Calculated properties

r2SCAN predicts that the (10-11) facet of Ba6PdAg in P-31c, no. 163 (Ba-terminated, with Ba and Ag beneath) has a work function Φ of 2.32 eV.